Relaxed structures from a DFT study of interstitial H at the perfect screw dislocation in InP (F-43m)

They can include metastable forms and reference structures, such as a clean host or a free molecule. Learned potentials proposed many of the starting structures, and made any amorphous part.

The defect in the dipole's cell (HIn288P288, charge +2, net moment 1 μB), relaxed in r2SCAN:
577
Lattice="22.1075 -20.4519 2.0873 21.4886 20.4519 -2.0897 0 0 16.707" pbc="T T T"
In 31.32 10.655 -1.025
P 14.39 9.739 -0.833
P 28.891 9.87 -0.791
In 14.387 7.178 -0.718
In 16.798 10.599 -0.654
P 26.481 6.447 -0.581
P 21.649 9.806 -0.572
In 24.053 10.685 -0.61
P 16.797 13.159 -0.641
In 26.462 14.116 -0.645
P 19.25 6.373 -0.541
In 21.65 7.252 -0.514
P 24.053 13.24 -0.547
In 19.205 14.028 -0.531
In 19.274 3.823 -0.37
P 19.184 16.583 -0.381
In 21.587 17.467 -0.344
P 21.483 20.013 -0.057
In 17.101 0.403 -0.036
In 42.352 0.418 -0.011
In 24.125 0.459 -0.012
P 28.879 -0.421 0.068
In 6.028 0.498 0.103
In 31.1 0.721 0.266
P 26.743 -3.806 0.44
In 14.698 -3.075 0.416
P 5.918 3.035 0.414
In 37.461 3.789 0.441
In 29.155 -2.96 0.572
P 35.051 2.892 0.634
P 12.348 -4.046 0.738
In 8.327 3.843 0.68
In 12.286 -6.561 0.817
P 8.329 6.41 0.786
P 31.634 -7.226 0.867
In 32.559 7.247 0.912
P 10.75 9.767 1.018
P 32.552 9.801 1.026
In 10.746 7.2 1.133
P 9.838 -7.243 1.181
In 34.044 -6.406 1.212
In 13.178 10.564 1.235
P 34.016 -3.817 1.281
In 30.077 4.024 1.348
P 30.111 6.538 1.267
In 27.682 10.724 1.327
P 13.231 2.887 1.38
P 15.614 6.336 1.405
P 18.017 9.762 1.448
P 27.694 13.28 1.412
In 15.593 13.985 1.449
P 11.156 -0.615 1.523
In 18.019 7.204 1.526
In 25.263 7.301 1.51
P 25.274 9.852 1.471
In 20.423 10.635 1.513
P 4.949 -3.78 1.633
In 36.453 -3.055 1.607
In 7.347 -2.874 1.558
In 15.624 3.778 1.582
P 22.866 6.412 1.586
P 20.419 13.191 1.554
In 22.825 14.068 1.556
P 27.724 3.036 1.674
P 22.798 16.62 1.723
P 20.487 2.966 1.754
In 22.876 3.86 1.755
P 36.376 -0.507 2.033
In 13.463 0.38 2.008
P 18.193 -0.468 2.127
P 25.304 -0.423 2.118
In 20.577 0.424 2.09
In 38.786 0.392 2.087
In 2.379 0.456 2.066
In 27.644 0.492 2.09
P 7.247 -0.355 2.165
P 20.805 -17.488 2.39
In 23.209 -16.602 2.404
P 23.09 -3.841 2.408
In 18.277 -3.017 2.395
P 15.881 -3.894 2.531
In 25.485 -2.965 2.475
P 38.677 2.93 2.491
In 4.718 3.873 2.519
P 23.179 -14.047 2.561
In 18.347 -13.247 2.6
In 25.588 -13.182 2.644
In 20.738 -9.823 2.615
P 20.722 -7.266 2.564
In 23.126 -6.398 2.577
P 15.932 -14.112 2.704
P 18.329 -10.692 2.666
P 25.585 -10.62 2.675
P 27.999 -7.188 2.733
In 15.893 -6.447 2.667
P 30.454 -3.768 2.74
In 11.039 -3.018 2.698
In 27.994 -9.754 2.82
P 9.554 3.12 2.84
In 33.842 3.81 2.818
In 13.49 -9.851 2.88
P 13.488 -7.3 2.92
In 30.422 -6.361 2.914
P 33.788 6.363 2.947
In 9.491 0.586 3.09
In 31.331 10.683 3.152
P 35.298 -7.332 3.27
In 8.627 -6.323 3.314
P 11.984 6.337 3.271
P 31.371 3.184 3.387
In 11.988 3.766 3.395
In 28.88 7.339 3.389
P 14.393 9.733 3.361
P 28.902 9.883 3.395
P 8.665 -3.753 3.513
In 32.858 -3.075 3.452
In 31.156 0.673 3.46
In 14.397 7.175 3.468
In 16.802 10.591 3.527
P 16.806 13.149 3.545
In 26.455 14.107 3.531
P 19.235 6.361 3.637
P 26.487 6.456 3.594
P 21.639 9.801 3.605
In 24.044 10.681 3.568
P 24.046 13.234 3.629
P 37.699 -3.909 3.666
P 16.847 2.921 3.725
In 26.488 3.909 3.742
In 21.636 7.246 3.663
In 19.211 14.025 3.651
In 40.099 -3.025 3.814
In 3.711 -2.947 3.765
In 19.248 3.805 3.81
P 19.193 16.58 3.805
In 21.591 17.47 3.841
P 24.106 3.009 3.859
P 40.041 -0.477 4.113
P 3.541 -0.414 4.141
P 21.506 20.016 4.144
P 21.797 -0.444 4.192
P 28.96 -0.379 4.178
In 16.89 0.385 4.151
In 35.336 0.407 4.216
In 42.426 0.422 4.157
In 5.914 0.455 4.235
In 24.16 0.469 4.191
P 14.456 -0.487 4.257
P 24.424 -17.452 4.474
In 19.597 -16.64 4.508
P 19.492 -3.874 4.493
In 21.884 -2.992 4.477
P 26.73 -3.797 4.605
In 14.634 -3.032 4.593
P 33.021 -0.642 4.621
P 5.944 3.016 4.591
In 37.478 3.795 4.633
P 19.56 -14.085 4.673
P 26.799 -14.024 4.739
In 21.969 -13.21 4.657
P 21.954 -10.652 4.706
P 17.114 -7.3 4.74
P 24.352 -7.225 4.684
In 19.516 -6.428 4.65
In 29.132 -2.934 4.711
In 14.728 -13.266 4.83
In 17.125 -9.853 4.769
In 24.364 -9.787 4.75
In 26.76 -6.364 4.787
P 35.068 2.904 4.822
In 29.208 -13.18 4.927
P 14.716 -10.719 4.925
P 29.207 -10.622 4.923
P 12.194 -3.775 4.889
In 8.326 3.957 4.901
P 31.638 -7.264 5.039
In 12.232 -6.365 4.987
P 8.314 6.489 4.975
In 32.561 7.239 5.084
In 31.63 -9.83 5.154
P 10.752 9.775 5.197
P 32.549 9.793 5.197
In 10.752 7.212 5.307
P 9.833 -7.208 5.363
In 34.092 -6.594 5.365
P 34.168 -4.066 5.407
P 30.126 6.475 5.439
In 13.183 10.55 5.439
In 30.081 3.939 5.535
In 27.672 10.717 5.506
P 13.212 2.825 5.595
P 15.605 6.313 5.594
P 18.015 9.753 5.632
P 25.266 9.845 5.647
P 27.675 13.266 5.595
In 15.599 13.967 5.634
In 7.367 -2.919 5.712
In 18.011 7.194 5.707
In 25.258 7.294 5.684
In 20.421 10.633 5.693
P 20.423 13.19 5.737
In 22.829 14.073 5.737
P 4.952 -3.794 5.807
In 36.522 -3.088 5.776
P 27.711 3.046 5.846
In 15.608 3.749 5.777
P 22.861 6.412 5.76
P 20.487 2.966 5.924
In 22.875 3.862 5.922
P 22.809 16.627 5.905
In 9.462 0.55 6.041
P 18.193 -0.479 6.224
P 36.577 -0.546 6.184
In 20.569 0.422 6.229
In 27.744 0.516 6.236
P 7.121 -0.414 6.294
P 25.389 -0.411 6.301
In 38.921 0.395 6.254
In 2.403 0.458 6.283
In 13.353 0.344 6.442
P 20.815 -17.488 6.569
In 23.215 -16.605 6.579
P 23.104 -3.833 6.594
In 18.264 -3.023 6.555
P 23.184 -14.05 6.738
P 20.728 -7.26 6.748
P 15.87 -3.907 6.663
In 25.502 -2.961 6.657
P 38.698 2.92 6.67
In 4.72 3.874 6.671
In 18.351 -13.24 6.781
In 25.591 -13.182 6.823
In 20.742 -9.817 6.797
In 15.89 -6.46 6.826
In 23.134 -6.392 6.758
P 15.938 -14.106 6.896
P 18.333 -10.685 6.852
P 25.578 -10.624 6.85
P 27.981 -7.219 6.9
P 30.404 -3.828 6.868
P 33.043 -0.687 6.862
In 13.486 -9.854 7.018
In 27.991 -9.782 6.991
P 13.476 -7.302 7.017
P 9.542 2.984 6.97
In 33.831 3.807 6.995
In 30.4 -6.403 7.075
In 11.043 -3.127 7.13
P 33.777 6.36 7.127
In 31.319 10.653 7.33
In 32.851 -3.22 7.379
P 11.968 6.337 7.447
P 35.306 -7.355 7.493
In 8.604 -6.345 7.506
In 11.938 3.771 7.548
P 11.151 -0.613 7.615
P 31.369 3.108 7.589
In 28.881 7.309 7.554
P 14.393 9.723 7.558
P 28.894 9.853 7.563
P 8.614 -3.79 7.727
In 14.388 7.165 7.653
In 16.801 10.587 7.712
In 24.05 10.687 7.747
P 16.804 13.144 7.736
In 26.459 14.117 7.715
In 31.135 0.631 7.814
P 19.246 6.376 7.817
P 26.481 6.445 7.767
In 21.647 7.255 7.842
P 21.645 9.808 7.785
P 24.05 13.241 7.811
In 19.208 14.02 7.834
P 37.712 -3.931 7.865
In 3.723 -2.932 7.941
P 16.881 2.932 7.909
In 26.471 3.901 7.925
In 40.103 -3.033 8.002
P 24.092 3.001 8.03
In 19.271 3.826 7.985
P 19.19 16.574 7.994
In 21.588 17.465 8.021
In 35.22 0.336 8.198
P 40.063 -0.489 8.32
P 3.63 -0.396 8.337
In 17.096 0.406 8.323
In 24.153 0.459 8.349
P 21.5 20.009 8.328
P 14.769 -0.534 8.408
P 21.771 -0.438 8.36
P 28.962 -0.426 8.402
In 42.431 0.423 8.351
In 6.03 0.499 8.46
P 24.425 -17.447 8.655
In 19.61 -16.634 8.69
P 19.474 -3.866 8.665
In 21.872 -2.987 8.651
In 21.973 -13.21 8.833
In 19.505 -6.422 8.827
P 26.747 -3.805 8.78
In 14.697 -3.074 8.772
P 5.921 3.037 8.77
In 37.434 3.744 8.798
P 19.565 -14.083 8.851
P 26.804 -14.022 8.917
P 21.958 -10.653 8.883
In 17.11 -9.846 8.949
In 24.367 -9.788 8.93
P 17.097 -7.289 8.92
P 24.356 -7.228 8.862
In 29.17 -2.992 8.899
In 14.715 -13.248 9.012
In 26.765 -6.372 8.961
P 35.014 2.824 8.981
In 8.329 3.846 9.035
In 29.207 -13.159 9.138
P 14.69 -10.69 9.102
P 29.208 -10.605 9.112
P 12.347 -4.046 9.093
P 8.33 6.414 9.141
P 31.632 -7.246 9.211
In 12.285 -6.562 9.172
In 31.635 -9.815 9.333
In 32.555 7.236 9.269
P 10.748 9.776 9.375
P 32.547 9.791 9.378
P 9.836 -7.245 9.535
In 34.062 -6.475 9.521
P 34.073 -3.92 9.527
In 10.746 7.208 9.489
P 30.119 6.474 9.613
In 13.167 10.593 9.607
P 13.229 2.889 9.737
In 30.067 3.945 9.715
In 27.685 10.712 9.681
P 15.614 6.338 9.776
P 18.018 9.76 9.816
P 25.275 9.847 9.822
P 27.695 13.27 9.765
In 15.581 13.997 9.807
In 36.476 -3.061 9.922
In 7.345 -2.873 9.915
P 11.152 -0.614 9.877
In 15.623 3.78 9.944
P 22.867 6.409 9.938
In 18.02 7.204 9.887
In 25.265 7.295 9.862
In 20.423 10.634 9.874
P 20.418 13.189 9.921
In 22.823 14.067 9.917
P 4.946 -3.779 9.993
P 27.701 3.039 10.019
P 20.489 2.964 10.105
In 22.877 3.858 10.104
P 22.795 16.618 10.09
P 36.432 -0.52 10.282
In 13.458 0.382 10.363
In 20.584 0.422 10.442
In 38.816 0.375 10.397
In 2.391 0.457 10.434
In 27.718 0.514 10.431
P 18.199 -0.469 10.48
P 7.244 -0.354 10.524
P 25.374 -0.424 10.464
P 20.82 -17.486 10.752
In 23.22 -16.597 10.762
P 23.104 -3.839 10.761
In 18.278 -3.019 10.75
In 25.505 -2.972 10.827
P 38.666 2.909 10.845
P 23.183 -14.044 10.917
P 20.724 -7.268 10.918
In 23.129 -6.397 10.93
P 15.882 -3.896 10.885
In 4.724 3.878 10.875
In 18.334 -13.261 10.956
In 25.591 -13.181 11
P 18.325 -10.702 11.02
P 25.583 -10.621 11.03
In 20.734 -9.827 10.97
In 15.891 -6.45 11.022
P 15.919 -14.144 11.059
P 27.991 -7.195 11.081
P 30.425 -3.798 11.063
In 11.038 -3.018 11.052
P 33.035 -0.466 11.079
In 13.487 -9.856 11.237
In 27.991 -9.757 11.171
P 9.555 3.125 11.195
In 33.787 3.778 11.176
P 13.486 -7.305 11.275
In 30.415 -6.374 11.256
P 33.771 6.338 11.3
In 9.489 0.589 11.445
In 32.828 -2.963 11.525
In 31.329 10.676 11.506
P 35.277 -7.297 11.645
P 11.984 6.347 11.627
In 8.626 -6.326 11.668
In 28.895 7.307 11.739
P 14.383 9.764 11.73
P 28.906 9.857 11.742
P 31.323 3.139 11.785
In 11.988 3.774 11.751
In 14.391 7.199 11.831
P 8.665 -3.756 11.867
P 26.49 6.451 11.945
In 16.797 10.607 11.887
In 24.048 10.676 11.922
P 16.79 13.166 11.908
In 26.458 14.104 11.882
P 37.666 -3.897 12.03
In 31.106 0.656 12.038
P 19.239 6.357 11.992
In 21.64 7.242 12.018
P 21.644 9.796 11.96
P 24.05 13.229 11.983
In 19.199 14.031 12.011
In 3.707 -2.946 12.126
P 16.85 2.917 12.079
In 26.478 3.908 12.105
In 40.072 -3.028 12.173
P 24.102 3 12.208
In 19.252 3.802 12.164
P 19.168 16.586 12.168
In 21.571 17.469 12.199
In 35.116 0.371 12.363
P 40.004 -0.48 12.473
P 3.542 -0.414 12.512
P 21.816 -0.447 12.536
In 16.89 0.382 12.502
In 42.395 0.416 12.522
In 24.186 0.459 12.532
P 21.475 20.014 12.51
P 14.455 -0.489 12.609
P 28.926 -0.411 12.586
In 5.913 0.458 12.598
P 24.431 -17.449 12.832
P 19.497 -3.878 12.845
In 21.891 -2.996 12.83
In 19.583 -16.645 12.861
In 14.632 -3.033 12.946
P 5.947 3.02 12.948
P 19.553 -14.091 13.028
In 21.963 -13.214 13.011
P 24.351 -7.228 13.039
In 19.516 -6.433 13.004
P 26.737 -3.804 12.964
In 37.419 3.756 12.979
P 26.806 -14.018 13.094
P 21.95 -10.656 13.061
In 17.117 -9.862 13.123
In 24.361 -9.789 13.105
P 17.113 -7.307 13.093
In 26.759 -6.37 13.14
In 29.151 -2.971 13.07
In 14.712 -13.287 13.182
P 12.193 -3.778 13.241
P 35.002 2.855 13.173
In 29.214 -13.168 13.282
P 14.709 -10.736 13.278
P 29.213 -10.608 13.277
In 12.23 -6.368 13.34
In 8.329 3.966 13.256
P 8.319 6.5 13.33
P 31.631 -7.23 13.391
In 32.55 7.229 13.441
In 31.635 -9.8 13.508
P 10.751 9.8 13.55
P 32.546 9.786 13.55
P 9.832 -7.214 13.716
In 34.05 -6.418 13.686
P 34.046 -3.848 13.671
In 10.756 7.232 13.66
P 30.119 6.462 13.81
In 13.161 10.64 13.782
P 13.214 2.826 13.947
In 30.065 3.925 13.933
P 15.608 6.314 13.941
In 27.675 10.712 13.85
P 27.678 13.261 13.943
In 25.262 7.289 14.039
P 18.017 9.756 13.982
P 25.27 9.84 13.999
In 20.424 10.633 14.045
In 15.57 14.014 13.983
In 36.45 -3.027 14.11
In 7.368 -2.919 14.065
In 15.61 3.749 14.128
P 22.865 6.406 14.112
In 18.014 7.196 14.059
P 20.424 13.19 14.087
In 22.831 14.071 14.087
P 4.955 -3.797 14.16
P 27.69 3.051 14.211
P 20.49 2.962 14.276
In 22.879 3.856 14.277
P 22.809 16.625 14.252
P 36.365 -0.477 14.448
In 9.465 0.553 14.395
P 18.195 -0.483 14.57
P 7.126 -0.415 14.65
In 20.573 0.417 14.57
In 38.775 0.385 14.563
In 2.379 0.456 14.644
In 27.732 0.533 14.625
P 25.378 -0.413 14.662
H 32.948 -0.104 14.691
In 13.354 0.345 14.795
P 20.807 -17.491 14.92
In 23.208 -16.607 14.932
P 23.108 -3.836 14.95
In 18.264 -3.027 14.905
P 15.87 -3.911 15.015
In 25.507 -2.96 15.015
P 38.671 2.918 15.014
In 4.717 3.874 15.024
P 23.183 -14.052 15.09
In 18.331 -13.257 15.133
P 20.726 -7.266 15.103
In 23.132 -6.395 15.113
P 15.918 -14.135 15.245
In 25.591 -13.181 15.176
P 18.325 -10.698 15.205
P 25.581 -10.623 15.204
In 20.735 -9.825 15.151
In 15.888 -6.463 15.178
In 27.994 -9.775 15.345
P 27.983 -7.21 15.259
P 30.399 -3.803 15.254
P 9.544 2.987 15.323
In 13.482 -9.86 15.37
P 13.475 -7.307 15.369
In 30.399 -6.381 15.436
In 33.774 3.787 15.365
In 11.044 -3.127 15.483
P 33.769 6.349 15.482
P 35.252 -7.238 15.832
In 32.831 -3.142 15.77
P 11.969 6.342 15.795
In 8.606 -6.347 15.858
In 11.94 3.775 15.899
In 28.873 7.33 15.902
P 11.153 -0.612 15.968
P 33.024 -0.594 16.024
P 31.337 3.065 15.986
P 8.616 -3.792 16.079
P 37.649 -3.877 16.208
In 3.722 -2.934 16.29
P 16.885 2.929 16.258
In 26.472 3.902 16.305
In 40.06 -3.015 16.354
P 24.09 3.003 16.39
In 35.299 0.41 16.649
P 39.95 -0.468 16.655
P 3.627 -0.398 16.685
P 21.749 -0.441 16.71
P 14.772 -0.535 16.758
P 24.42 -17.448 17.007
In 19.588 -16.643 17.033
P 19.47 -3.869 17.018
In 21.867 -2.989 17.001
P 19.558 -14.09 17.2
In 21.967 -13.215 17.183
P 21.956 -10.658 17.236
P 24.355 -7.23 17.217
In 19.502 -6.425 17.179
P 26.805 -14.02 17.27
In 17.106 -9.85 17.3
In 24.365 -9.79 17.282
P 17.094 -7.292 17.272
In 26.763 -6.37 17.32
In 14.704 -13.256 17.358
In 29.208 -13.154 17.492
P 14.687 -10.696 17.453
P 29.212 -10.597 17.467
In 31.638 -9.8 17.692
